Calculated properties

| Formula | System | Functional | Remark | Ga 1s binding energy shift in the initial-state approximation, relative to the Ga mean in the pristine film [eV] | Initial-state contribution to the Ga 1s binding energy shift, referenced to the same atom with no defect present [eV] |
|---|---|---|---|---|---|
| InGaZnO$_4$ in the amorphous state | Ga atom (bonded to 5 O; 3.38 Å from the defect) at an O vacancy holding two H (charge 0; as two H on metals; the missing O was bonded to 2 In and 1 Zn; nearest metals In at 2.0 Å, In at 2.4 Å, Zn at 3.2 Å, Ga at 3.3 Å and Ga at 3.6 Å) | r²SCAN | not checked against measurements; a learned potential made the glass; with the core hole its sign may differ | -0.24 | 0.01 |